Crystal, Symmetry, Method, Result
ScUF6, Fm-3m, r²SCAN+U, absolute local spin moment on U including SOC 2.39 Bohr magnetons; net spin moment μ_S from a spin-orbit calculation 2.91 μB per formula unit
CmMnPO, "P4/nmm, no. 129", r2SCAN, net magnetic moment 0.00 μB per formula unit
Sr₃SbO₆, "R3̄, no. 148", HSE06, calculated E_gap 0.55 eV
Y₃NiGa₁₀, "Pmmm, no. 47", r2SCAN, 4p-projected electron count per Ga site in the occupied bands 2.3; centroid of the occupied Ga 4p PDOS (E_F = 0) -3.66 eV